Crystal, Case, Theory, Remark, Fermi contact term of the ¹¹⁹Sn hyperfine interaction [MHz], ¹¹⁹Sn dipolar hyperfine coupling T (A∥ = a_iso + 2T) [MHz]
tetragonal rutile stannic oxide, "Tc_Sn, charge 0, spin 3/2, about D2h symmetry, nucleus: Sn with 6 O at 2.06 to 2.07 Å, 3.71 Å from the atom with the most spin, mean of 4 alike, the lower in isotropic coupling's size of 2 such", r2SCAN on HSE06 geometries, the isotropic part lacks core polarization, -38.0, -1.70